Computed values

[HSE06 on r2SCAN geometries] GaAs:Sn (F-43m, [Sn] = 1.4×10²¹ cm⁻³, 6.25% of the As sublattice), periodic array of neutral dopants, at the undoped r2SCAN lattice, no spin-orbit coupling (remark: not checked against measurements): dopant scattering strength for holes 0.29 eV from the band edge at scattering vector 0.78 Å⁻¹, as rms matrix element times cell volume = 190 eV Å³
[r2SCAN on r2SCAN+rVV10 geometries] 2H-phase MoS₂ (P63/mmc) with 12.5% substitution of Ti for Mo (dopant density 2.3×10²¹ cm⁻³), bulk layered crystal, periodic array of neutral dopants, at the undoped r2SCAN+rVV10 lattice, no spin-orbit coupling (remark: not checked against measurements): dopant scattering strength for holes 0.90 eV from the band edge at scattering vector 1.14 Å⁻¹, as rms matrix element times cell volume = 86 eV Å³
[LAK on r2SCAN geometries] crystalline InAlP₂ (P-4m2) with 6.8×10²⁰ cm⁻³ of Mg impurities at 6.25% In-site occupancy, ordered alloy, periodic array of neutral dopants, at the undoped r2SCAN lattice, no spin-orbit coupling (remark: not checked against measurements): dopant scattering strength for holes 0.19 eV from the band edge at scattering vector 0.55 Å⁻¹, as rms matrix element times cell volume = 34 eV Å³
[HSE06 on r2SCAN geometries] AlAs (F-43m) with C on 6.25% of the As sites (1.4×10²¹ cm⁻³), periodic array of neutral dopants, at the undoped r2SCAN lattice, no spin-orbit coupling (remark: not checked against measurements): dopant scattering strength for holes 0.18 eV from the band edge at scattering vector 0.78 Å⁻¹, as rms matrix element times cell volume = 71 eV Å³
[r2SCAN on r2SCAN+rVV10 geometries] heavily As-doped γ-InSe (R3m), [As] = 1.1×10²¹ cm⁻³ (6.25% of Se sites), bulk layered crystal, periodic array of neutral dopants, site beside 3 In (in its layer's lower half, along z), at the undoped r2SCAN+rVV10 lattice, site symmetry 3m, no spin-orbit coupling (remark: not checked against measurements; another form is close in energy, and other methods may prefer it): dopant scattering strength for holes 0.61 eV from the band edge at scattering vector 0.37 Å⁻¹, as rms matrix element times cell volume = 190 eV Å³
[DFT (r2SCAN)] Mg-doped AlAs (F-43m, 6.8×10²⁰ cm⁻³, 3.12% of Al sites substituted), periodic array of neutral dopants, at the undoped r2SCAN lattice, no spin-orbit coupling (remark: not checked against measurements): dopant scattering strength for holes 0.17 eV from the band edge at scattering vector 0.55 Å⁻¹, as rms matrix element times cell volume = 58 eV Å³
[LAK on r2SCAN+rVV10 geometries] 2H-WSe2 (P63/mmc) with Sb on 1% of the Se sites (3.2×10²⁰ cm⁻³), bulk layered crystal, periodic array of neutral dopants, at the undoped r2SCAN+rVV10 lattice, no spin-orbit coupling (remark: not checked against measurements): dopant scattering strength for holes 0.22 eV from the band edge at scattering vector 1.16 Å⁻¹, as rms matrix element times cell volume = 19 eV Å³
[HSE06 on r2SCAN geometries] Si-doped InSb (F-43m, 4.5×10²⁰ cm⁻³, 3.12% of Sb sites substituted), periodic array of neutral dopants, at the undoped r2SCAN+rVV10 lattice, no spin-orbit coupling (remark: not checked against measurements): dopant scattering strength for holes 0.25 eV from the band edge at scattering vector 0.48 Å⁻¹, as rms matrix element times cell volume = 31 eV Å³